Simulation summary

Calculations on electrons in Er2NiAs2 in P63/mmc with r2SCAN + SOC (remark: The undoped crystal's own electrons and holes change the coefficient by 10 μV/K or more up to 10²¹ per cm³ at 300 K, up to 10²¹ at 600 K and up to 10²¹ at 900 K, and the second set's often at heavier doping and lower temperature too. Those values hang on the overlap, and on giving electrons and holes the same relaxation time. r2SCAN can close a real gap. In the DFT code and without spin-orbit coupling, HSE06 gives these bands no gap) yield a Seebeck coefficient α for a doping density of 1e+18/cm³ at 900 K of -25 μV K⁻¹, a Seebeck coefficient α for a doping density of 1e+19/cm³ at 900 K of -25 μV K⁻¹, a Seebeck coefficient α for a doping density of 1e+20/cm³ at 900 K of -26 μV K⁻¹ and a Seebeck coefficient α for a doping density of 1e+21/cm³ at 900 K of -35 μV K⁻¹. With HSE06 + SOC, we obtain for free holes in Ca₂SrO₃ in P3̄m1, no. 164 a Seebeck coefficient α for a doping density of 1e+18/cm³ at 900 K of 820 μV K⁻¹, a Seebeck coefficient α for a doping density of 1e+19/cm³ at 900 K of 622 μV K⁻¹, a Seebeck coefficient α for a doping density of 1e+20/cm³ at 900 K of 424 μV K⁻¹ and a Seebeck coefficient α for a doping density of 1e+21/cm³ at 900 K of 236 μV K⁻¹. Calculations on electrons in Ba2Ca2As2O in I4/mmm with HSE06 + SOC yield a Seebeck coefficient α for a doping density of 1e+18/cm³ at 900 K of -497 μV K⁻¹, a Seebeck coefficient α for a doping density of 1e+19/cm³ at 900 K of -308 μV K⁻¹ and a Seebeck coefficient α for a doping density of 1e+20/cm³ at 900 K of -137 μV K⁻¹. With r2SCAN + SOC, we obtain for electrons as charge carriers in Ca₂Sr₂P₂O in I4/mmm, no. 139 a Seebeck coefficient α for a doping density of 1e+18/cm³ at 900 K of -512 μV K⁻¹, a Seebeck coefficient α for a doping density of 1e+19/cm³ at 900 K of -316 μV K⁻¹ and a Seebeck coefficient α for a doping density of 1e+20/cm³ at 900 K of -141 μV K⁻¹. Calculations on electrons as charge carriers in Cu₃KTe₂ in C2/m, no. 12 with r2SCAN + SOC (remark: The undoped crystal's own electrons and holes change the coefficient by 10 μV/K or more up to 10¹⁸ per cm³ at 900 K, and the second set's often at heavier doping and lower temperature too. Those values hang on the gap, and on giving electrons and holes the same relaxation time. r2SCAN usually makes a gap too narrow. HSE06 gives these bands a gap of 1.28 eV) yield a Seebeck coefficient α for a doping density of 1e+18/cm³ at 900 K of -471 μV K⁻¹, a Seebeck coefficient α for a doping density of 1e+19/cm³ at 900 K of -389 μV K⁻¹, a Seebeck coefficient α for a doping density of 1e+20/cm³ at 900 K of -229 μV K⁻¹ and a Seebeck coefficient α for a doping density of 1e+21/cm³ at 900 K of -87 μV K⁻¹. With HSE06 + SOC, we obtain for electrons as charge carriers in Pt₂CuS₄ in P2/m, no. 10 a Seebeck coefficient α for a doping density of 1e+18/cm³ at 900 K of -560 μV K⁻¹, a Seebeck coefficient α for a doping density of 1e+19/cm³ at 900 K of -469 μV K⁻¹, a Seebeck coefficient α for a doping density of 1e+20/cm³ at 900 K of -286 μV K⁻¹ and a Seebeck coefficient α for a doping density of 1e+21/cm³ at 900 K of -136 μV K⁻¹. Calculations on free holes in Al₂La₆SiS₁₄ in P3, no. 143 with HSE06 + SOC yield a Seebeck coefficient α for a doping density of 1e+18/cm³ at 900 K of 672 μV K⁻¹, a Seebeck coefficient α for a doping density of 1e+19/cm³ at 900 K of 474 μV K⁻¹, a Seebeck coefficient α for a doping density of 1e+20/cm³ at 900 K of 280 μV K⁻¹ and a Seebeck coefficient α for a doping density of 1e+21/cm³ at 900 K of 111 μV K⁻¹. Calculations on free holes in Ba₂TeF₂ in I4/mmm, no. 139 with r2SCAN + SOC yield a Seebeck coefficient α for a doping density of 1e+18/cm³ at 900 K of 744 μV K⁻¹, a Seebeck coefficient α for a doping density of 1e+19/cm³ at 900 K of 546 μV K⁻¹, a Seebeck coefficient α for a doping density of 1e+20/cm³ at 900 K of 351 μV K⁻¹ and a Seebeck coefficient α for a doping density of 1e+21/cm³ at 900 K of 178 μV K⁻¹. With HSE06 + SOC, we obtain for holes in LiP in P21/c a Seebeck coefficient α for a doping density of 1e+18/cm³ at 900 K of 685 μV K⁻¹, a Seebeck coefficient α for a doping density of 1e+19/cm³ at 900 K of 487 μV K⁻¹, a Seebeck coefficient α for a doping density of 1e+20/cm³ at 900 K of 292 μV K⁻¹ and a Seebeck coefficient α for a doping density of 1e+21/cm³ at 900 K of 118 μV K⁻¹. With HSE06 + SOC, we obtain for free holes in Bi₄SiSe₇ in P3̄m1, no. 164 a Seebeck coefficient α for a doping density of 1e+18/cm³ at 900 K of -118 μV K⁻¹, a Seebeck coefficient α for a doping density of 1e+19/cm³ at 900 K of -76 μV K⁻¹, a Seebeck coefficient α for a doping density of 1e+20/cm³ at 900 K of 226 μV K⁻¹ and a Seebeck coefficient α for a doping density of 1e+21/cm³ at 900 K of 125 μV K⁻¹. Calculations on free holes in InBiO₃ in Pcca, no. 54 with r2SCAN + SOC yield a Seebeck coefficient α for a doping density of 1e+18/cm³ at 900 K of 812 μV K⁻¹, a Seebeck coefficient α for a doping density of 1e+19/cm³ at 900 K of 613 μV K⁻¹, a Seebeck coefficient α for a doping density of 1e+20/cm³ at 900 K of 415 μV K⁻¹ and a Seebeck coefficient α for a doping density of 1e+21/cm³ at 900 K of 217 μV K⁻¹. Calculations on electrons as charge carriers in Bi₂AgS₃Cl in P2₁/m, no. 11 with r2SCAN + SOC (remark: The undoped crystal's own electrons and holes change the coefficient by 10 μV/K or more up to 10¹⁹ per cm³ at 900 K, and the second set's often at heavier doping and lower temperature too. Those values hang on the gap, and on giving electrons and holes the same relaxation time. r2SCAN usually makes a gap too narrow. HSE06 gives these bands a gap of 1.16 eV) yield a Seebeck coefficient α for a doping density of 1e+18/cm³ at 900 K of -57 μV K⁻¹, a Seebeck coefficient α for a doping density of 1e+19/cm³ at 900 K of -371 μV K⁻¹, a Seebeck coefficient α for a doping density of 1e+20/cm³ at 900 K of -228 μV K⁻¹ and a Seebeck coefficient α for a doping density of 1e+21/cm³ at 900 K of -85 μV K⁻¹. Calculations on electrons as charge carriers in RuTaP in Pnma, no. 62 with HSE06 + SOC yield a Seebeck coefficient α for a doping density of 1e+18/cm³ at 900 K of -5 μV K⁻¹, a Seebeck coefficient α for a doping density of 1e+19/cm³ at 900 K of -5 μV K⁻¹, a Seebeck coefficient α for a doping density of 1e+20/cm³ at 900 K of -6 μV K⁻¹ and a Seebeck coefficient α for a doping density of 1e+21/cm³ at 900 K of -9 μV K⁻¹. With HSE06 + SOC, we obtain for electrons as charge carriers in ZrInAgS₄ in Imma, no. 74 a Seebeck coefficient α for a doping density of 1e+18/cm³ at 900 K of -552 μV K⁻¹, a Seebeck coefficient α for a doping density of 1e+19/cm³ at 900 K of -357 μV K⁻¹, a Seebeck coefficient α for a doping density of 1e+20/cm³ at 900 K of -186 μV K⁻¹ and a Seebeck coefficient α for a doping density of 1e+21/cm³ at 900 K of -104 μV K⁻¹. With HSE06 + SOC, we obtain for free holes in kiddcreekite WSnCu₆S₈ a Seebeck coefficient α for a doping density of 1e+18/cm³ at 900 K of 761 μV K⁻¹, a Seebeck coefficient α for a doping density of 1e+19/cm³ at 900 K of 563 μV K⁻¹, a Seebeck coefficient α for a doping density of 1e+20/cm³ at 900 K of 366 μV K⁻¹ and a Seebeck coefficient α for a doping density of 1e+21/cm³ at 900 K of 177 μV K⁻¹. With r2SCAN + SOC, we obtain for holes in In5S5Br in Pmn21 a Seebeck coefficient α for a doping density of 1e+18/cm³ at 900 K of 628 μV K⁻¹, a Seebeck coefficient α for a doping density of 1e+19/cm³ at 900 K of 432 μV K⁻¹, a Seebeck coefficient α for a doping density of 1e+20/cm³ at 900 K of 235 μV K⁻¹ and a Seebeck coefficient α for a doping density of 1e+21/cm³ at 900 K of 62 μV K⁻¹. Calculations on free holes in PbGaO₄B in Pnma, no. 62 with HSE06 + SOC yield a Seebeck coefficient α for a doping density of 1e+18/cm³ at 900 K of 734 μV K⁻¹, a Seebeck coefficient α for a doping density of 1e+19/cm³ at 900 K of 536 μV K⁻¹, a Seebeck coefficient α for a doping density of 1e+20/cm³ at 900 K of 338 μV K⁻¹ and a Seebeck coefficient α for a doping density of 1e+21/cm³ at 900 K of 148 μV K⁻¹. With r2SCAN + SOC, we obtain for electrons as charge carriers in ordered Sc₀.₂₅Ga₀.₇₅N in Cm, no. 8 a Seebeck coefficient α for a doping density of 1e+18/cm³ at 900 K of -446 μV K⁻¹, a Seebeck coefficient α for a doping density of 1e+19/cm³ at 900 K of -253 μV K⁻¹ and a Seebeck coefficient α for a doping density of 1e+20/cm³ at 900 K of -96 μV K⁻¹. Calculations on electrons as charge carriers in Al₂CuAsSe₂ in I4̄m2, no. 119 with r2SCAN + SOC yield a Seebeck coefficient α for a doping density of 1e+18/cm³ at 900 K of -499 μV K⁻¹, a Seebeck coefficient α for a doping density of 1e+19/cm³ at 900 K of -311 μV K⁻¹ and a Seebeck coefficient α for a doping density of 1e+20/cm³ at 900 K of -166 μV K⁻¹. Calculations on electrons as charge carriers in InMg₂AgSe₄ in Cm, no. 8 with HSE06 + SOC yield a Seebeck coefficient α for a doping density of 1e+18/cm³ at 900 K of -414 μV K⁻¹, a Seebeck coefficient α for a doping density of 1e+19/cm³ at 900 K of -225 μV K⁻¹ and a Seebeck coefficient α for a doping density of 1e+20/cm³ at 900 K of -84 μV K⁻¹. Calculations on holes in Ga2SnTe in I-42d with HSE06 + SOC yield a Seebeck coefficient α for a doping density of 1e+18/cm³ at 900 K of 168 μV K⁻¹, a Seebeck coefficient α for a doping density of 1e+19/cm³ at 900 K of 382 μV K⁻¹, a Seebeck coefficient α for a doping density of 1e+20/cm³ at 900 K of 210 μV K⁻¹ and a Seebeck coefficient α for a doping density of 1e+21/cm³ at 900 K of 90 μV K⁻¹. With HSE06 + SOC, we obtain for free holes in wurtz-stannite ZnCu₂SiS₄ a Seebeck coefficient α for a doping density of 1e+18/cm³ at 900 K of 705 μV K⁻¹, a Seebeck coefficient α for a doping density of 1e+19/cm³ at 900 K of 507 μV K⁻¹, a Seebeck coefficient α for a doping density of 1e+20/cm³ at 900 K of 315 μV K⁻¹ and a Seebeck coefficient α for a doping density of 1e+21/cm³ at 900 K of 157 μV K⁻¹. With HSE06 + SOC, we obtain for electrons in AgIO4 in I41/a a Seebeck coefficient α for a doping density of 1e+18/cm³ at 900 K of -516 μV K⁻¹, a Seebeck coefficient α for a doping density of 1e+19/cm³ at 900 K of -320 μV K⁻¹ and a Seebeck coefficient α for a doping density of 1e+20/cm³ at 900 K of -142 μV K⁻¹. With HSE06 + SOC, we obtain for free holes in chalcopyrite InCuS₂ a Seebeck coefficient α for a doping density of 1e+18/cm³ at 900 K of 734 μV K⁻¹, a Seebeck coefficient α for a doping density of 1e+19/cm³ at 900 K of 543 μV K⁻¹, a Seebeck coefficient α for a doping density of 1e+20/cm³ at 900 K of 346 μV K⁻¹ and a Seebeck coefficient α for a doping density of 1e+21/cm³ at 900 K of 162 μV K⁻¹. Calculations on electrons as charge carriers in HgCu₂SiTe₃S in Cm, no. 8 with r2SCAN + SOC (remark: The undoped crystal's own electrons and holes change the coefficient by 10 μV/K or more up to 10¹⁹ per cm³ at 600 K and up to 10¹⁹ at 900 K, and the second set's often at heavier doping and lower temperature too. Those values hang on the gap, and on giving electrons and holes the same relaxation time. r2SCAN usually makes a gap too narrow. HSE06 gives these bands a gap of 0.70 eV) yield a Seebeck coefficient α for a doping density of 1e+18/cm³ at 900 K of -85 μV K⁻¹, a Seebeck coefficient α for a doping density of 1e+19/cm³ at 900 K of -151 μV K⁻¹ and a Seebeck coefficient α for a doping density of 1e+20/cm³ at 900 K of -134 μV K⁻¹. Calculations on free holes in MgAg₂SrF₆ in P2₁/c, no. 14 with r2SCAN + SOC (remark: The holes are so heavy that they may hop rather than move in bands, which the calculation assumes) yield a Seebeck coefficient α for a doping density of 1e+18/cm³ at 900 K of 861 μV K⁻¹, a Seebeck coefficient α for a doping density of 1e+19/cm³ at 900 K of 662 μV K⁻¹, a Seebeck coefficient α for a doping density of 1e+20/cm³ at 900 K of 464 μV K⁻¹ and a Seebeck coefficient α for a doping density of 1e+21/cm³ at 900 K of 264 μV K⁻¹. With HSE06 + SOC, we obtain for electrons as charge carriers in AuLaBaTe₃ in Cmcm, no. 63 a Seebeck coefficient α for a doping density of 1e+18/cm³ at 900 K of -612 μV K⁻¹, a Seebeck coefficient α for a doping density of 1e+19/cm³ at 900 K of -418 μV K⁻¹, a Seebeck coefficient α for a doping density of 1e+20/cm³ at 900 K of -226 μV K⁻¹ and a Seebeck coefficient α for a doping density of 1e+21/cm³ at 900 K of -77 μV K⁻¹. Calculations on electrons as charge carriers in SnMg₂SiAs₄ in I4̄, no. 82 with HSE06 + SOC yield a Seebeck coefficient α for a doping density of 1e+18/cm³ at 900 K of -612 μV K⁻¹, a Seebeck coefficient α for a doping density of 1e+19/cm³ at 900 K of -420 μV K⁻¹, a Seebeck coefficient α for a doping density of 1e+20/cm³ at 900 K of -254 μV K⁻¹ and a Seebeck coefficient α for a doping density of 1e+21/cm³ at 900 K of -125 μV K⁻¹. Calculations on holes in KClO4 in Pnma with r2SCAN + SOC (remark: The holes are so heavy that they may hop rather than move in bands, which the calculation assumes) yield a Seebeck coefficient α for a doping density of 1e+18/cm³ at 900 K of 922 μV K⁻¹, a Seebeck coefficient α for a doping density of 1e+19/cm³ at 900 K of 724 μV K⁻¹, a Seebeck coefficient α for a doping density of 1e+20/cm³ at 900 K of 525 μV K⁻¹ and a Seebeck coefficient α for a doping density of 1e+21/cm³ at 900 K of 327 μV K⁻¹. With HSE06 + SOC, we obtain for holes in KNaMg2Si4O10F2 in C2/m (remark: The holes are so heavy that they may hop rather than move in bands, which the calculation assumes) a Seebeck coefficient α for a doping density of 1e+18/cm³ at 900 K of 851 μV K⁻¹, a Seebeck coefficient α for a doping density of 1e+19/cm³ at 900 K of 652 μV K⁻¹, a Seebeck coefficient α for a doping density of 1e+20/cm³ at 900 K of 454 μV K⁻¹ and a Seebeck coefficient α for a doping density of 1e+21/cm³ at 900 K of 260 μV K⁻¹. With HSE06 + SOC, we obtain for electrons as charge carriers in ordered W₀.₅Mo₀.₅S₂ in Cmm2, no. 35 a Seebeck coefficient α for a doping density of 1e+18/cm³ at 900 K of -742 μV K⁻¹, a Seebeck coefficient α for a doping density of 1e+19/cm³ at 900 K of -544 μV K⁻¹, a Seebeck coefficient α for a doping density of 1e+20/cm³ at 900 K of -347 μV K⁻¹ and a Seebeck coefficient α for a doping density of 1e+21/cm³ at 900 K of -163 μV K⁻¹. Calculations on electrons in Sr2NdTaO6 in P21/c with r2SCAN + SOC yield a Seebeck coefficient α for a doping density of 1e+18/cm³ at 900 K of -714 μV K⁻¹, a Seebeck coefficient α for a doping density of 1e+19/cm³ at 900 K of -517 μV K⁻¹, a Seebeck coefficient α for a doping density of 1e+20/cm³ at 900 K of -328 μV K⁻¹ and a Seebeck coefficient α for a doping density of 1e+21/cm³ at 900 K of -166 μV K⁻¹.